At the r²SCAN level, a film, in (10-10) orientation, of Sc$_{3}$RhNi$_{2}$Sn$_{3}$ (thickness: approx. 13 Å, indexing: ordered cell, substitution: Hf for outermost Sc) shows a density of states within about 0.2 eV of the Fermi level of 0.592 states/eV per atom.

According to PBEsol, the CoPtNi$_{2}$(100) surface in I4/mmm (9.0 Å thick film) has a density of states within about 0.2 eV of the Fermi level of 1.371 states/eV per atom, a spin polarisation near the Fermi level of -73.80 % and a largest spin moment on one atom of 1.978 μB.